DFT results

Within DD-PBE0 on HSE06 geometries, the Si-Zr pair (Si(Hf)–Zr(Hf)) in m-HfO₂ (charge +1, spin 1/2, about C1 symmetry, nucleus: Hf with 7 O at 2.02 to 2.39 Å, 2.07 Å from the atom with the most spin) is found to have an integrated spin magnetization in the atom's Voronoi volume of -0.014 electrons.

The Te-Zn pair (Te(Si)–Zn(Si)) in c-Si (charge +1, spin 1/2, about Cs symmetry, nucleus: Zn with 3 Si at 2.32 to 2.39 Å and 1 Te at 2.69 Å, part of the defect, 2.39 Å from the atom with the most spin) was studied in HSE06 (remark: probably depends on the cell's size), where its integrated spin magnetization in the atom's Voronoi volume equals 0.111 electrons, its integrated s spin density inside the atomic PAW sphere equals -0.003 electrons, its p-projected spin magnetization within the atom's PAW sphere equals 0.058 electrons and its d-orbital spin population in the atom's PAW sphere equals 0.007 electrons.